{"formula": "rhombohedral LaFe2Si(11-20) surface", "sg": "R3m", "case": "5.9 Å film", "xc": "DFT (PBEsol)", "specific surface energy [J/m²]": 1.85}
{"formula": "triclinic ordered Mg0.8Zn0.2In", "sg": "P-1", "case": "neutral interstitial magnesium, 30-atom cell, from the pure elements", "xc": "r2SCAN meta-GGA", "remark": "doubtful: a label or description may not fit the structure that was computed", "defect formation energy [eV]": 0.44}
{"formula": "orthorhombic Pd2Au3In", "sg": "Fddd", "xc": "HSE06 hybrid DFT", "DOS near EF (about ±0.4 eV) [states/eV per atom]": 0.253}
{"formula": "tetragonal MgRh2Al(1 1 0) surface", "sg": "P4/mmm", "case": "4.2 Å film", "xc": "r2SCAN meta-GGA", "specific surface energy [J/m²]": 2.03}